Simulation summary

formula; case; method; remark; result
gaseous B2(OH)4; name: tetrahydroxydiboron; B2GP-PLYP-D3(BJ)//ωB97X-D3(BJ); the ion is at best metastable; adiabatic ionisation potential (AIP) 9.44 eV
gaseous AlCl2(NEt2); name: dichloro(diethylamido)aluminium; PBE0-D3(BJ)//ωB97X-D3(BJ); not checked against measurements; "adiabatic ionisation potential (AIP) 7.90 eV; adiabatic electron affinity E_ea 0.79 eV; vertical detachment energy of the anion 1.88 eV"
gaseous C2F5; name: pentafluoroethyl radical; CCSD(T)//ωB97X-D3(BJ); -; "adiabatic ionisation potential (AIP) 9.26 eV; adiabatic electron affinity E_ea 1.91 eV"
gaseous BN; name: boron mononitride; ωB97M-V//ωB97X-D3(BJ); -; "adiabatic ionisation potential (AIP) 11.12 eV; adiabatic electron affinity E_ea 2.93 eV"
gaseous Pd(OAc); name: (acetato)palladium; B2GP-PLYP-D3(BJ)//ωB97X-D3(BJ); not checked against measurements; "adiabatic ionisation potential (AIP) 8.51 eV; adiabatic electron affinity (rearranged anion) 1.55 eV; E(neutral) − E(anion) at the rearranged anion geometry 2.57 eV"
gaseous HNSi; name: iminosilylene; r²SCAN-D4//ωB97X-D3(BJ); -; adiabatic ionisation potential (AIP) 10.15 eV
gaseous Rh(CO)(CNMe); name: carbonyl(methyl isocyanide)rhodium; ωB97M-V//ωB97X-D3(BJ); "not checked against measurements; a ground state's spin is unsure"; adiabatic ionisation potential (AIP) 6.85 eV
gaseous BFBr; name: bromofluoroboron; r²SCAN-D4//ωB97X-D3(BJ); -; adiabatic ionisation potential (AIP) 7.85 eV
gaseous Mo(NMe2); name: (dimethylamido)molybdenum; B2GP-PLYP-D3(BJ)//ωB97X-D3(BJ); not checked against measurements; "adiabatic ionisation potential (AIP) 6.14 eV; vertical EA 0.45 eV"
gaseous c-C3H6; name: cyclopropane; r²SCAN-D4//ωB97X-D3(BJ); -; adiabatic ionisation potential (AIP) 9.53 eV
gaseous SnCl3(NEtMe); name: trichloro(ethylmethylamido)tin; B2GP-PLYP-D3(BJ)//ωB97X-D3(BJ); "not checked against measurements; the ion is at best metastable"; adiabatic ionisation potential (AIP) 8.21 eV
gaseous CH3NC(CH3)N; -; ωB97M-V//ωB97X-D3(BJ); not checked against measurements; adiabatic ionization energy (AIE) including structural rearrangement of the cation 6.65 eV
gaseous AsF2Cl; name: chlorodifluoroarsine; PBE0-D3(BJ)//ωB97X-D3(BJ); not checked against measurements; "adiabatic ionisation potential (AIP) 11.35 eV; adiabatic electron affinity E_ea 1.27 eV; vertical detachment energy of the anion 3.47 eV"
gaseous TaCl5(PH3); name: pentachloro(phosphine)tantalum; B2GP-PLYP-D3(BJ)//ωB97X-D3(BJ); "not checked against measurements; DFT may falsely share the charge between the ion's pieces"; adiabatic IE to a weakly bound cationic complex of fragments 9.43 eV
gaseous RhBr(CO); name: bromo(carbonyl)rhodium; r²SCAN-D4//ωB97X-D3(BJ); "not checked against measurements; an electronic state is unsure"; adiabatic ionisation potential (AIP) 8.82 eV
gaseous Ru(allyl)2(cod); name: bis(allyl)(1,5-cyclooctadiene)ruthenium; B2GP-PLYP-D3(BJ)//ωB97X-D3(BJ); not checked against measurements; adiabatic ionisation potential (AIP) 7.10 eV
gaseous RhCl4; name: rhodium tetrachloride; ωB97M-V//ωB97X-D3(BJ); not checked against measurements; "adiabatic ionisation potential (AIP) 9.99 eV; vertical EA 4.26 eV; adiabatic electron affinity E_ea 4.90 eV; vertical detachment energy of the anion 5.41 eV"
gaseous CH3NCH2CH2N(CH3)2; -; ωB97M-V//ωB97X-D3(BJ); not checked against measurements; adiabatic ionization energy (AIE) including structural rearrangement of the cation 4.80 eV
gaseous MoCl(NEt2); name: chloro(diethylamido)molybdenum; ωB97M-V//ωB97X-D3(BJ); not checked against measurements; adiabatic ionization energy (AIE) including structural rearrangement of the cation 6.61 eV
gaseous SF5Cl; name: chloropentafluorosulfur; r²SCAN-D4//ωB97X-D3(BJ); -; adiabatic ionisation potential (AIP) 11.73 eV
gaseous AsEt; name: ethylarsenic; B2GP-PLYP-D3(BJ)//ωB97X-D3(BJ); -; adiabatic ionisation potential (AIP) 8.41 eV
gaseous C2F3Cl; name: chlorotrifluoroethylene; r²SCAN-D4//ωB97X-D3(BJ); -; adiabatic ionisation potential (AIP) 9.28 eV
gaseous CH3NHCCHC(CH3)NCH3; -; ωB97M-V//ωB97X-D3(BJ); not checked against measurements; adiabatic ionisation potential (AIP) 5.77 eV
gaseous n-C3F7OCH3; name: heptafluoropropyl methyl ether; PBE0-D3(BJ)//ωB97X-D3(BJ); not checked against measurements; "adiabatic IE to a weakly bound cationic complex of fragments 10.79 eV; adiabatic EA (anion relaxes to weakly associated fragments) 0.75 eV; anion vertical detachment energy (anion consists of loosely bound fragments) 4.98 eV"